## hexagonal Ti$_2$Si (P$\bar{6}$2m)
r²SCAN results
minimum site-exchange energy of two unlike atoms: 3.49 eV

## MnAl6 (Cmcm), elements: metals
LDA results
minimum site-exchange energy of two unlike atoms: 1.76 eV